Calculated properties

- single iridium adatom at an A-type step, with its square microfacet, on Au(111): r2SCAN+rVV10 (remark: the adatom is metastable, as it's lower once it enters or rearranges the surface) first-neighbor distance to Au at the foot of the step 2.60 Å, q_Bader at the step foot 0.02 e, Hirshfeld local magnetic moment magnitude at the bottom of the step 0.94 μ_B